DFT results

With B2GP-PLYP-D3(BJ)//ωB97X-D3(BJ), we obtain for the gas-phase dissociative ionization e⁻ + CMe4 → CH2tBu + H⁺ + 2 e⁻ (parent molecule: neopentane) (remark: this method's mean absolute error is over its lab check's limit) a thermochemical threshold at 0 K of 17.83 eV.

Calculations on the gas-phase dissociative ionization e⁻ + SiMe2(nBu) → SiMe2⁺ + nBu + 2 e⁻ with ωB97M-V//ωB97X-D3(BJ) (remark: not checked against measurements) yield a thermochemical threshold at 0 K of 10.17 eV.

Calculations on the gas-phase electron-impact dissociative ionization VCl₄ + e⁻ → Cl⁺ + VCl₃ + 2e⁻ with B2GP-PLYP-D3(BJ)//ωB97X-D3(BJ) (remark: not checked against measurements) yield a thermochemical threshold at 0 K of 16.22 eV.

Calculations on the gas-phase dissociative ionization e⁻ + Zr(vinyl)(OMe)3 → Zr(vinyl)(OMe)2⁺ + OCH3 + 2 e⁻ with PBE0-D3(BJ)//ωB97X-D3(BJ) (remark: not checked against measurements) yield a thermochemical threshold at 0 K of 10.46 eV.

With B2GP-PLYP-D3(BJ)//ωB97X-D3(BJ), we obtain for the gas-phase dissociative ionization e⁻ + SiF4(NHMe2) → SiF4⁺ + HNMe2 + 2 e⁻ (remark: not checked against measurements) a thermochemical threshold at 0 K of 15.87 eV.

Calculations on the gas-phase dissociative ionization e⁻ + tBuOH → CH3C(CH2)(CH3)OH + H⁺ + 2 e⁻ (parent molecule: tert-butanol) with r2SCAN-D4//ωB97X-D3(BJ) yield a thermochemical threshold at 0 K of 17.72 eV.

With r2SCAN-D4//ωB97X-D3(BJ), we obtain for the gas-phase dissociative ionization e⁻ + AlH(NMe3) → AlH + NMe3⁺ + 2 e⁻ (remark: not checked against measurements) a thermochemical threshold at 0 K of 8.25 eV.

With ωB97M-V//ωB97X-D3(BJ), we obtain for the gas-phase dissociative ionization e⁻ + InCl2(NMe3) → InCl2 + NMe3⁺ + 2 e⁻ (remark: not checked against measurements) a thermochemical threshold at 0 K of 8.88 eV.